Simulation summary

[DFT (PBE)] GeSi₅ (space group P3m1): lattice parameter along the a axis = 3.898 Å, c lattice constant = 9.543 Å, ρ = 2.817 g/cc, avg. NN distance rNN = 2.375 Å, smallest separation between two non-hydrogen atoms = 2.363 Å
[DFT (PBEsol)] PbSiGe₂ (space group P4̄m2): lattice parameter along the a axis = 4.146 Å, c lattice constant = 6.014 Å, ρ = 6.114 g/cc, avg. NN distance rNN = 2.508 Å, average distance between Ge and its 4 nearest neighbours = 2.566 Å